{"compound": "protolytic cleavage of a ligand from HfI4 by (CH3)3CNH2 yielding Hf((CH3)3CNH)I3 and HI in the gas phase", "method": "ωB97M-V//ωB97X-D3(BJ)", "Eckart tunneling factor at the highest transition state (100 °C)": 1, "Eckart tunneling factor at the highest transition state (200 °C)": 1, "Eckart tunneling factor at the highest transition state (300 °C)": 1, "Eckart tunneling factor at the highest transition state (400 °C)": 1}
{"compound": "the gas-phase abstraction RhH(CO)4 + O → Rh(CO)4 + OH", "method": "ωB97M-V//ωB97X-D3(BJ)", "Eckart tunneling factor at the highest transition state (100 °C)": 1, "Eckart tunneling factor at the highest transition state (200 °C)": 1, "Eckart tunneling factor at the highest transition state (300 °C)": 1, "Eckart tunneling factor at the highest transition state (400 °C)": 1}
{"compound": "the gas-phase abstraction Al(C2H5)3 + O → Al(C2H4)(C2H5)2 + OH", "method": "ωB97M-V//ωB97X-D3(BJ)", "Eckart tunneling factor at the highest transition state (100 °C)": 1, "Eckart tunneling factor at the highest transition state (200 °C)": 1, "Eckart tunneling factor at the highest transition state (300 °C)": 1, "Eckart tunneling factor at the highest transition state (400 °C)": 1}
{"compound": "the gas-phase oxidative addition NbCp(CO)3 + H2O → NbHCp(OH)(CO)3", "method": "ωB97M-V//ωB97X-D3(BJ)", "Eckart tunneling factor at the highest transition state (100 °C)": 3.4, "Eckart tunneling factor at the highest transition state (200 °C)": 2.1, "Eckart tunneling factor at the highest transition state (300 °C)": 1.7, "Eckart tunneling factor at the highest transition state (400 °C)": 1.4}
{"compound": "gas-phase silylation Ni(tmeda)Cl2 + SiHCl3 → Ni(SiCl3)(tmeda)Cl + HCl", "system": "tmeda: tetramethylethylenediamine", "method": "ωB97M-V//ωB97X-D3(BJ) (ωB97X-V for some structures)", "Eckart tunneling factor at the highest transition state (100 °C)": 1, "Eckart tunneling factor at the highest transition state (200 °C)": 1, "Eckart tunneling factor at the highest transition state (300 °C)": 1, "Eckart tunneling factor at the highest transition state (400 °C)": 1}
{"compound": "gas-phase protolysis Ru(MeCp)2 + CH3OH → Ru(CH3O)(MeCp) + MeCpH", "system": "MeCpH: 1-methylcyclopentadiene", "method": "ωB97M-V//ωB97X-D3(BJ)", "Eckart tunneling factor at the highest transition state (100 °C)": 1, "Eckart tunneling factor at the highest transition state (200 °C)": 1, "Eckart tunneling factor at the highest transition state (300 °C)": 1, "Eckart tunneling factor at the highest transition state (400 °C)": 1}
{"compound": "the gas-phase abstraction Ru(acac)2(CO)2 + CH3 → Ru(CH3C(O)CHC(CH2)O)(acac)(CO)2 + CH4", "system": "acac: acetylacetonate", "method": "ωB97M-V//ωB97X-D3(BJ)", "Eckart tunneling factor at the highest transition state (100 °C)": 8.1, "Eckart tunneling factor at the highest transition state (200 °C)": 3.4, "Eckart tunneling factor at the highest transition state (300 °C)": 2.3, "Eckart tunneling factor at the highest transition state (400 °C)": 1.8}
{"compound": "gas-phase abstraction Cu(N,N'-diisopropylacetamidinate) + NH2 → Cu(CH3CH(CH3)NC(CH3)NC(CH3)CH3) + NH3", "system": "iPr-amd: N,N'-diisopropylacetamidinate", "method": "ωB97M-V//ωB97X-D3(BJ)", "Eckart tunneling factor at the highest transition state (100 °C)": 1, "Eckart tunneling factor at the highest transition state (200 °C)": 1, "Eckart tunneling factor at the highest transition state (300 °C)": 1, "Eckart tunneling factor at the highest transition state (400 °C)": 1}
{"compound": "gas-phase oxidative addition of CH3CH2I to Ru(CH2CHCH2)2 to form Ru(CH2CHCH2)2(C2H5)I", "method": "ωB97M-V//ωB97X-D3(BJ)", "Eckart tunneling factor at the highest transition state (100 °C)": 1, "Eckart tunneling factor at the highest transition state (200 °C)": 1, "Eckart tunneling factor at the highest transition state (300 °C)": 1, "Eckart tunneling factor at the highest transition state (400 °C)": 1}
{"compound": "gas-phase protolysis ScCp3 + CH3OH → Sc(CH3O)Cp2 + CpH", "method": "ωB97M-V//ωB97X-D3(BJ)", "Eckart tunneling factor at the highest transition state (100 °C)": 1, "Eckart tunneling factor at the highest transition state (200 °C)": 1, "Eckart tunneling factor at the highest transition state (300 °C)": 1, "Eckart tunneling factor at the highest transition state (400 °C)": 1}
{"compound": "gas-phase protolysis Rh(EtCp)(chd) + CH3OH → Rh(CH3O)(chd) + EtCpH", "system": "EtCpH: 1-ethylcyclopentadiene, chd: 1,3-cyclohexadiene", "method": "ωB97M-V//ωB97X-D3(BJ)", "Eckart tunneling factor at the highest transition state (100 °C)": 1, "Eckart tunneling factor at the highest transition state (200 °C)": 1, "Eckart tunneling factor at the highest transition state (300 °C)": 1, "Eckart tunneling factor at the highest transition state (400 °C)": 1}
{"compound": "protonolysis reaction SiBr4(g) + CH3CH2OH(g) → SiBr3OCH2CH3(g) + HBr(g)", "method": "ωB97M-V//ωB97X-D3(BJ)", "Eckart tunneling factor at the highest transition state (100 °C)": 1, "Eckart tunneling factor at the highest transition state (200 °C)": 1, "Eckart tunneling factor at the highest transition state (300 °C)": 1, "Eckart tunneling factor at the highest transition state (400 °C)": 1}
{"compound": "protonolysis reaction SiF3CH3(g) + HF(g) → SiF4(g) + CH4(g)", "method": "ωB97M-V//ωB97X-D3(BJ)", "Eckart tunneling factor at the highest transition state (100 °C)": 1.9, "Eckart tunneling factor at the highest transition state (200 °C)": 1.5, "Eckart tunneling factor at the highest transition state (300 °C)": 1.3, "Eckart tunneling factor at the highest transition state (400 °C)": 1.2}
{"compound": "gas-phase abstraction pathway from HfCl4 + GeH3 to HfCl3 + GeH3Cl", "method": "ωB97M-V//ωB97X-D3(BJ)", "Eckart tunneling factor at the highest transition state (100 °C)": 1, "Eckart tunneling factor at the highest transition state (200 °C)": 1, "Eckart tunneling factor at the highest transition state (300 °C)": 1, "Eckart tunneling factor at the highest transition state (400 °C)": 1}
{"compound": "the gas-phase ligand exchange SiHCl2CH3 + Al(CH3)3 → SiCl2(CH3)2 + AlH(CH3)2", "method": "ωB97M-V//ωB97X-D3(BJ)", "Eckart tunneling factor at the highest transition state (100 °C)": 1, "Eckart tunneling factor at the highest transition state (200 °C)": 1, "Eckart tunneling factor at the highest transition state (300 °C)": 1, "Eckart tunneling factor at the highest transition state (400 °C)": 1}
{"compound": "homogeneous gas reaction in which SiH(OCH3)3 and BH3 swap ligands to yield SiH2(OCH3)2 and BH2OCH3", "method": "ωB97M-V//ωB97X-D3(BJ)", "Eckart tunneling factor at the highest transition state (100 °C)": 1, "Eckart tunneling factor at the highest transition state (200 °C)": 1, "Eckart tunneling factor at the highest transition state (300 °C)": 1, "Eckart tunneling factor at the highest transition state (400 °C)": 1}